Compound	System	Method	Highest harmonic frequency [cm-1]
[Ce(CO3)(H2O)7]⁺ cation in water	capped square antiprismatic, doublet, ligand bound by 2 O; ligand, in any protonation state: carbonate	B3LYP-D4/C-PCM with no outer waters	3842
aqueous [TiCl(OH)(H2O)4]⁺	octahedral, doublet	B3LYP-D4/C-PCM with no outer waters	3823
aqueous [VO(C6H5O7)(OH)(H2O)]⁻ ion	distorted octahedral, singlet, ligand bound by 1 alcohol O and 2 carboxyl O, protonated at carboxyl O; ligand, in any protonation state: citrate	B3LYP-D4/C-PCM with no outer waters	3804
aqueous [Co(C6H6NO6)(H2O)2]⁻	distorted octahedral, quartet, ligand bound by 1 amine N and 3 carboxyl O; ligand, in any protonation state: nitrilotriacetate	B3LYP-D4/C-PCM with no outer waters	3841